{"formula": "AlAs", "case": "substitutional oxygen on the arsenic site (O_As), charge +1, C3v symmetry, local vibrational mode: the 5th highest of 5, 2-fold degenerate, in a phonon gap", "xc": "r2SCAN meta-GGA", "remark": "the structure may be metastable in r2SCAN", "highest single-atom kinetic energy fraction of the mode among 3 Al neighbors at 1.94 Å from the defect O atom": 0.15, "kinetic energy distribution (KED) fraction for the 2nd most contributing of 3 Al atoms located 1.94 Å from the defect O": 0.15, "mode kinetic energy fraction on Al at 1.94 Å from the defect O atom (3rd highest value among 3 such neighbors)": 0.15, "fractional contribution of the defect's oxygen atom to the kinetic energy of the mode": 0.12, "largest single-atom fractional contribution to the kinetic energy of the mode among 3 nearby arsenic atoms": 0.05, "fraction of the mode's kinetic energy on a nearby As atom (2nd largest contribution among 3 such atoms)": 0.05}
{"formula": "reaction AlH(CH3)2* → Al(CH3)2* + H* on Al-terminated RuAl(100) precovered with 2.5 Me-amd per nm²", "case": "1.61 nm² cell, Me-amd: N,N'-dimethylacetamidinate", "xc": "harmonic transition-state theory on rev-vdW-DF2", "remark": "this method missed its lab check on clean surfaces' barriers", "200 °C forward rate constant, log10(k/s⁻¹)": 4.0, "300 °C forward rate constant, log10(k/s⁻¹)": 5.7, "400 °C forward rate constant, log10(k/s⁻¹)": 6.8, "log10 k_b (s⁻¹ per site, unit coverages) at 300 °C": 10.5, "log10 of the unblocked reaction probability per gas-surface encounter at 300 °C (no blocking by the layer)": -0.1}
{"formula": "4H-SiC", "case": "defect pair of a silicon vacancy and substitutional sulfur on the silicon site (V_Si–S_Si), in the lowest form on its migration path", "xc": "HSE06 hybrid DFT", "remark": "a rival form or path lies close; not checked against measurements", "relaxation volume for q = +1, E_F at the VBM [Å3]": -9.4, "relaxation volume (charge state +1, electron reservoir at the CBM) [Å3]": -9.0}
{"formula": "monoclinic ZrO2", "case": "defect pair of substitutional silicon on the zirconium site and substitutional magnesium on the zirconium site (Si_Zr–Mg_Zr), charge -1, spin 1/2, about C1 symmetry, nucleus: Si with 4 O at 1.60 to 1.68 Å, part of the defect, 3.28 Å from the atom with the most spin", "xc": "PBEsol on HSE06 geometries", "remark": "this charge is never the stable one; the isotropic part lacks core polarization", "isotropic hyperfine constant a(²⁹Si) [MHz]": 2.33, "anisotropic HF interaction constant b for ²⁹Si (defined by A∥ = a + 2b) [MHz]": -0.42}
{"formula": "amorphous Ta3N5", "case": "reaction Ta-N + HCl → Ta-Cl + H-N of one molecule with one Ta-N bond, at one 1.97 Å bond picked for a low transition state, with the attacked Ta bonded to 5 N, and the leaving N to 3 Ta at angles of 100° and 135° to the bond, in the product", "xc": "r2SCAN+rVV10", "remark": "a learned potential made the glass; other bonds change too; the molecule falls apart with no barrier; the attacked bond doesn't fully break", "r(Ta_attacked–N_leaving) [Å]": 2.21, "distance from the molecule-derived Cl to the attacked Ta site [Å]": 2.58, "separation of the migrating hydrogen from the molecule-derived chlorine [Å]": 2.09, "separation between the departing nitrogen and the hydrogen being transferred [Å]": 1.03}
{"formula": "SiCl3I on Si-terminated Mo5Si3(110)", "xc": "optB88-vdW//rev-vdW-DF2", "remark": "the same calculation in rev-vdW-DF2 missed its lab check", "binding energy to the surface (negative if bound) [eV]": -0.69, "E_form using HCl, SiH4, HI and H2 gases as references [eV]": -3.78}
{"formula": "(La, Ga) co-substituted perovskite BaTiO3 (4 La on Ba sites and 4 Ga on Ti sites per 8 formula units)", "case": "one quasi-random cell, stress-free, space group Cc, pseudocubic axes a ≤ b ≤ c", "xc": "DFT-LDA", "remark": "not checked against measurements; includes local shifts around the defects", "avg. Ti polar shift ∥ a [Å]": 0.008, "average b-axis polar displacement of titanium atoms [Å]": 0.008, "mean polar off-centring of titanium along the c axis [Å]": 0.026, "ionic polarisation using formal charges [μC cm⁻²]": 5.0}
{"formula": "Zn-doped zinc-blende BeO (41.7% of cations replaced)", "case": "stress-free, one quasi-random Be28Zn20O48 cell", "xc": "DFT (PBEsol)", "remark": "not checked against measurements", "total energy relative to the wurtzite structure [meV per formula unit]": -15.4}
{"formula": "α-cristobalite SiO2(101) with 4.9 single silanols per nm²", "case": "N atom (in CH6AlN2; bonded to 2 H and N, and to Si of the surface) of the adsorbed product of the step O-AlMe2* + N2H4 → O-AlMe(NHNH2)* + CH4 (earlier: AlMe3 monomer binds at O-H and loses Me as CH4), coverage 0.61 per nm²", "xc": "r2SCAN on r2SCAN+rVV10 geometries", "remark": "the product may have lower forms", "Bader effective charge of nitrogen in the ground state [e]": -0.94, "net Bader charge of the core-ionized nitrogen atom, core-hole charge included [e]": -1.03, "adsorbate's uptake of Bader electrons in response to core ionisation (overstates the charge transfer)": 0.16}
{"formula": "cubic Ni3Si", "sg": "Pm-3m", "case": "migration of the iodine interstitial, at rest I takes a site of Si and pushes that atom out", "xc": "RPBE on rescaled r2SCAN geometries", "remark": "not checked against measurements; the lowest interstitial has a host atom off its site, which may take a high barrier to reach; the whole cell distorts with the interstitial, so it may depend much on the cell's size; the small cell strains the interstitial, raising its energy; the small cell strains the saddle, raising its energy; a lower path may have been missed; reaching this path from the most stable site may cost more", "migration energy for three-dimensional diffusion excluding zero-point energy [eV]": 1.79, "3D diffusion barrier with r2SCAN zero-point correction [eV]": 1.78}
{"formula": "GaN", "case": "defect pair of substitutional manganese on the gallium site and substitutional magnesium on the gallium site (Mn_Ga–Mg_Ga), charge -1, Cs symmetry", "xc": "r2SCAN meta-GGA", "average Mg–N bond length over 4 bonds to the defect Mg [Å]": 2.044, "total spin magnetic moment [μB]": 4}
{"formula": "glassy SnO2", "case": "reaction Sn-O + CH3OH → Sn-OCH3 + H-O of one molecule with one Sn-O bond, at one 1.93 Å bond picked for a low transition state, with the attacked Sn bonded to 5 O, and the leaving O to 2 Sn at an angle of 141° to the bond, at the transition state", "xc": "r2SCAN+rVV10", "remark": "a learned potential made the glass; other bonds change too; the attacked bond doesn't fully break", "net Bader charge of the tin atom under attack [e]": 2.55, "Bader charge of the leaving oxygen [e]": -1.31, "Bader charge of the oxygen from the molecule [e]": -1.18, "atoms-in-molecules (AIM) net charge of the transferred hydrogen [e]": 0.63}
{"formula": "hydroxyl-terminated β-Ga2O3(010), 5.8 terminal OH and 5.8 bridging OH per nm²", "case": "reaction O-InCl2* + H2O → O-InCl(OH)* + HCl (co-reactant's ligand exchange; following O-H* + InCl3 → O-InCl2* + HCl; the grafted In is bonded to one O and two OH of the surface), 1.37 nm² cell", "xc": "rev-vdW-DF2//r2SCAN+rVV10", "remark": "not checked against measurements", "E_ads before reaction (negative = bound) [eV]": -0.74, "reaction energy with both reactants and products at infinite separation [eV]": 0.38, "E_rxn with the gaseous product still adsorbed, relative to the separated reactants [eV]": 0.03, "desorption energy of the gaseous product [eV]": 0.35}
{"formula": "pseudomorphic Al0.25Ga0.75N/GaN(0001)", "case": "N atom (bonded to 1 H at 1.00 Å and 3 Ga at 1.95 Å; bonded to the added H; 1.2 Å into the Al0.25Ga0.75N from the interface at the Ga face (0001) of GaN) at interstitial H (charge +1; 0.2 Å into the Al0.25Ga0.75N from the interface at the Ga face (0001) of GaN) in a stack", "xc": "r2SCAN ΔSCF on HSE06 geometries", "remark": "atoms' shifts narrowly missed their lab check; one small model of the interface; the alloy is an ordered stand-in; includes this model's interface dipole", "N 1s binding energy shift referenced to the average in the interior of defect-free GaN [eV]": 1.28}
{"formula": "unsupported (0001)-oriented slab of 4 cation layers from the P-3m1 hexagonal polymorph of La2O3", "case": "indexed on a 3.9 × 3.9 × 6.1 Å cell, 2×2 cell, with 1 H2O taken up on each face per 53 Å² cell", "xc": "r2SCAN+rVV10", "remark": "not checked against measurements; it may have no barrier to the lower form; only metastable", "mean cation–anion bond length in cation layer 1 (numbered from the surface, average of the two faces) [Å]": 2.429, "mean cation–anion bond length in cation layer 2 (numbered from the surface, average of the two faces) [Å]": 2.426}
{"formula": "amorphous oxide with a metal composition of In:Ga:Zn = 4:1:1", "case": "O atom (bonded to 3 In; 3.95 Å from the defect) at interstitial H (charge -1; as H on metal; nearest metals Zn at 1.7 Å, In at 1.8 Å, Ga at 2.8 Å, In at 3.3 Å and In at 3.4 Å)", "xc": "LAK on r2SCAN geometries", "remark": "such values missed their lab check; a learned potential made the glass; usually not the lowest form at this charge", "electric quadrupole coupling constant C_Q of the O-17 nucleus [MHz]": 5.48}
{"formula": "tetragonal ZrSiO4", "sg": "I41/amd", "case": "substitutional manganese on the silicon site (Mn_Si)", "xc": "r2SCAN with HSE06 band edges", "remark": "less sure for a partly filled d or f shell; a lower state may be missing; a charge may not be stable; the carriers may be the host's own; the host's gap may be too narrow; this method missed its lab check", "(+3/+2) triple donor level above the valence band [eV]": 0.09, "(+3/+2) triple donor level below the conduction band [eV]": 6.36}
{"formula": "tetragonal IrO2", "sg": "P42/mnm", "case": "migration of the helium interstitial, at the highest saddle for diffusion along [001], He next to 4 O and 4 Ir", "xc": "r2SCAN meta-GGA", "lower vibrational energy ħω of He perpendicular to the migration path (host atoms fixed) [meV]": 106, "upper local-mode energy ħω_⊥ of helium transverse to the path (frozen host) [meV]": 106}
{"formula": "cubic BN", "sg": "F-43m", "case": "boron antisite on the nitrogen site (B_N), charge +4, C3v symmetry, atom: the defect's B, with 3 N and 3 B as neighbours", "xc": "HSE06 at r2SCAN's lattice", "Einstein frequency along the stiffest axis (all other atoms fixed) [cm-1]": 733}
{"formula": "β-Si3N4(0001) (NH2: 6.0 nm⁻², NH: 6.0 nm⁻²)", "case": "band of the rock of NH2 bonded to Si (mixed with the wag of NH2 bonded to Hf and Si; the highest in wavenumber of 3 such; one mode per cell) at the reacting site after the step N-HfCl(NH2)2* + NH3 → N-Hf(NH2)3* + HCl (earlier: HfCl4 binds at N-H and loses Cl as HCl, then NH3 replaces the grafted group's Cl with NH2, releasing HCl (twice)), 1.5 nm² cell", "xc": "r2SCAN+rVV10", "remark": "not checked against measurements; the product may have lower forms", "per-cell infrared absorption intensity for light polarized normal to the surface [km/mol]": 12}
{"formula": "amorphous oxide with a metal composition of In:Ga:Zn = 2:3:1", "case": "O vacancy holding one H (charge 0; as H on metal; the missing O was bonded to 1 In and 2 Ga; nearest metals Ga at 1.7 Å, In at 2.2 Å, Ga at 2.4 Å, Ga at 3.4 Å and Ga at 3.8 Å)", "xc": "LAK on r2SCAN geometries", "remark": "not checked against measurements; a learned potential made the glass; this form is never the stable one in HSE06", "second-moment width √M_2 of the full In, Ga and H ESR hyperfine envelope [mT]": 101.9, "RMS field spread σ_B of the whole In, Ga and H EPR hyperfine pattern about its center of gravity (largest single-nucleus contribution excluded) [mT]": 71.2, "spin participation ratio (as a fraction of a cell of about 170 atoms)": 0.043}
{"formula": "gas-phase oxidative addition Rh(MeCp) + CH4 → RhH(MeCp)(CH3)", "xc": "ωB97X-D3(BJ)", "Δ_rS(298 K, 1 bar) [J/(mol K)]": -148.4, "ΔZPE_rxn [kJ mol⁻¹]": 1.4}
{"formula": "thermal ALD of NiSi on Ni/Si-terminated NiSi(111) from Ni(dmap)2, then SiCl4, then H2", "case": "doses: 10 Pa for 2 s then 100 Pa for 10 s then 100 Pa for 10 s, with 5 s purges, dmap: 1-dimethylamino-2-propoxide", "xc": "a mean-field microkinetic model on optB88-vdW//rev-vdW-DF2 (worse than guessing on published processes)", "remark": "this model missed its lab check; the precursor already loosens a ligand as it lands; the model has no sink for the precursor's carbon, so any that stays limits growth; saturation is unsure, as dense layers rebuild the surface; no growth of NiSi, with solid SiO2 favoured; that may be false, as this functional puts deposition too far uphill; not yet steady", "net GPC (Ni, 300 °C) [atoms/nm²]": 0.081}
{"formula": "near-interface Ga dangling bond (three N neighbours) with an extra H, Al2SiO5 on GaN(0001)", "case": "0.8 Å into the GaN from interface 1, the Ga face, (0001), of GaN against Al2SiO5", "xc": "r2SCAN meta-GGA", "remark": "one site in one model; this method missed its lab check", "r(Ga-H) at charge 0 [Å]": 1.528, "harmonic-approximation Ga-H stretch wavenumber ν̃ at q = 0 [cm-1]": 2129, "anharmonic ν(Ga-H), q = 0 [cm-1]": 2085, "harmonic ν(Ga-D) at q = 0 [cm-1]": 1516, "anharmonic Ga-D stretch wavenumber at charge state 0 [cm-1]": 1494}